Calculated properties

| formula | symmetry | case | theory | result |
|---|---|---|---|---|
| (110)-oriented ordered Sc0.5Al0.5N surface | P4/mmm | 12.8-Å-thick slab | GGA-PBE | valence band maximum below the vacuum level 3.53 eV |
| (110)-oriented cubic sodium bismuthide surface | - | 10.7-Å-thick slab | GGA-PBE | work function 3.46 eV |